First-principles data

monoclinic CoAuCu4Sn6 in C2/m was studied in r2SCAN meta-GGA, where its volume per atom equals 18.9 A^3/atom. Fr6H2BrF3 in Cm was studied in PET-MAD-S 1.6 (machine-learned potential), where its elastic Debye temperature θD equals 90.83 K. Within HSE06 hybrid DFT, monoclinic In2AlP3 in Pm is found to have a computed largest energy gap near the Fermi level of 2.087 eV and a computed energy gap between occupied and unoccupied states of 2.087 eV. Within r2SCAN+SOC, rhombohedral PtPd3Cu3 in R-3 is found to have a near-Fermi-level density of states (DOS, window half-width ≈ 0.4 eV) of 0.846 states/eV per atom. Within r2SCAN meta-GGA, a neutral As-site vacancy in trigonal Al2BP2As in P3m1 (54-atom cell, from the pure elements) is found to have an E_f of 4.01 eV. The (010) facet of orthorhombic CaNiAl in Pbcm (11.2 Å film) was studied in DFT (PBEsol), where its computed energy gap equals 0.00 eV. A neutral Ag-on-Ba antisite defect in tetragonal BaAgO2 in P4/mmm (32-atom cell) was studied in WC, where its near-Fermi-level density of states (DOS, window half-width ≈ 0.4 eV) equals 0.616 states/eV per atom. AuAsTe in P21/c was studied in PET-MAD-S 1.6 (machine-learned potential), where its volume per atom equals 27.0 A^3/atom. Within r2SCAN+D3(BJ)-ATM, an Y-on-Zr substitution in cubic zirconium vanadate in Pa-3 (1 in 4) is found to have a substitution energy of 2.56 eV. Within N12, the (11-20) facet of hexagonal Sc2CS in P63/mmc (6.8 Å film) (remark: doubtful: it includes the strain energy of another functional's geometry) is found to have a γ_surf of 1.54 J m⁻². Within HSE06 hybrid DFT, the (11-20) facet of rhombohedral MgScS2 in R-3m (10.8 Å film) is found to have an E_vac − EF of 3.12 eV. Within r2SCAN meta-GGA, the (100) facet of tetragonal SrMg2AuGa in I4mm (8.9 Å film) is found to have an average distance from each atom to its closest neighbor of 2.777 Å, a slab thickness d between the centres of the outermost atoms of 6.626 Å and a separation of the closest pair of atoms of 2.530 Å. A neutral P-on-Sb antisite (next to 4 In) in In3AlP2Sb2 in Amm2 (32-atom cell) was studied in HSE06 hybrid DFT, where its computed largest energy gap near the Fermi level equals 0.685 eV and its computed energy gap between occupied and unoccupied states equals 0.685 eV. Within DFT (PBEsol), the (110) surface of B2NP in Pmc21 (5.0 Å film) is found to have a CBM depth below vacuum of 3.38 eV. A Cu-on-Rh substitution (site 1 of 2) in orthorhombic Ca2Rh4NiB4 in Fmmm (1 in 12) was studied in r2SCAN+rVV10, where its near-Fermi-level density of states (DOS, window half-width ≈ 0.4 eV) equals 0.208 states/eV per atom. Within r2SCAN meta-GGA, an Au-on-Cu substitution in trigonal Pt7Cu2 in P-31m (1 in 6) is found to have a near-Fermi-level density of states (DOS, window half-width ≈ 0.4 eV) of 1.039 states/eV per atom.